Simulation summary

Compound  Space group  Functional  Worst-axis resistivity scaling figure of merit ρ_0 × λ [×10⁻¹⁶ Ω m²]
Ba2Pd4GeAs3  #115  r2SCAN  46.3